Computed values

According to r2SCAN meta-GGA, the ErPtIn(10-10) surface (P-62m) (Er termination above Pt) has a surface energy per unit area of 1.45 J m-2.